DFT results

r2SCAN run on Cs3CdPb2F9 (space group P-3m1, #164) finished: formation energy = -2.7 eV atom⁻¹
LDA run on InGaO3 (space group R-3, #148) (remark: doubtful: it includes the strain energy of another functional's geometry) finished: formation energy = -1.9 eV atom⁻¹
PBE run on TiNbMo2 (space group Imm2, #44) (remark: doubtful: it includes the strain energy of another functional's geometry) finished: formation energy = -0.1 eV atom⁻¹
LDA run on CoNiSi2 (space group Pmc2_1, #26) (remark: doubtful: it includes the strain energy of another functional's geometry) finished: formation energy = -0.7 eV atom⁻¹
LDA run on As2Se3, sheet (remark: doubtful: it relaxed to a cell whose proportions differ from the given one's by over 8%) finished: formation energy = 0.0 eV atom⁻¹
PET-OMAD-S+D3(BJ) (machine-learned potential) run on ZrTiSeS5 (space group Pm, #6), two-dimensional (2D) nanosheet, layer count 1 finished: formation energy = -1.2 eV atom⁻¹
LDA run on 1T-TiSe2 finished: formation energy = -1.2 eV atom⁻¹
PBE run on Zn3Tl3AlGa2O12 (space group Cm, #8) finished: formation energy = -1.4 eV atom⁻¹
r2SCAN run on PtNi7 (space group C2/m) (remark: doubtful: it includes the strain energy of another functional's geometry) finished: formation energy = 0.0 eV atom⁻¹
optB88-vdW run on W2Mo3S3Se7 (space group Cm, #8) (remark: doubtful: it includes the strain energy of another functional's geometry) finished: formation energy = -0.7 eV atom⁻¹
PBE+D3(BJ) run on WMoS2Se2 (space group Cm, #8), two-dimensional (2D) nanosheet, layer count 1 finished: formation energy = -0.7 eV atom⁻¹
PET-OMat-S (machine-learned potential) run on Fe3Pt2Pd3Ni4 (space group P2/m, #10) finished: formation energy = -0.1 eV atom⁻¹